Formula, Symmetry, Case, Method, Remark, Result
Al4B3P3As4, R3m, "+1.5% uniaxial strain along [0001], other dimensions held", DFT (PBEsol), doubtful: the gap is so narrow that the bands may be inverted, electron effective mass 0.32 electron masses
hexagonal VMnGaC, #187, -, PET-OMat-S (machine-learned potential), -, formation energy -0.36 eV per atom
rhombohedral PbSrSTe, #160, -, DFT-LDA, -, formation energy -1.32 eV per atom
tetragonal Pd2Ni2Al, #139, -, SCAN, -, magnetic moment 0.27 μB per atom